| Compound | Method | Minimum distance across the interface d_min [Å] | Interfacial dipole [eV] |
|---|---|---|---|
| cubic YH2(111)/rhombohedral Al4C3(0001) | r2SCAN+rVV10 | 1.81 | -0.0410 |